Task: estimate the a mean-field microkinetic model on r2SCAN+rVV10//rev-vdW-DF2 (worse than guessing on published processes) result for thermal ALD of Ru on Ru(0001) using Ru(acac)2(CO)$_{2}$ and N$_{2}$H$_{4}$ (doses: 10 Pa for 2 s then 100 Pa for 10 s, with 5 s purges, acac: acetylacetonate) (remark: this model missed its lab check; the model has no sink for the precursor's carbon, so any that stays limits growth; self-limited growth, with solid C favoured).
Answer: net growth per cycle (GPC) of Ru at 300 °C 0.55 atoms/nm²